DFT results

Compound  Symmetry  Method  FeSn–FePb mixing energy (P6/mmm endmembers as reference) [meV/atom]  Hill-averaged Poisson ratio  Longitudinal wave speed c_L in a polycrystal [km/s]  Polycrystalline shear wave velocity [km/s]  Debye temperature from elastic constants [K]
Fe6SnPb5  Imm2  PBEsol  1.452  0.268  3.604  2.029  252.8